Calculated properties

Cu4MnTe4 (space group I-42m), (213) surface
functional: r2SCAN
surface energy: 0.4 J/m2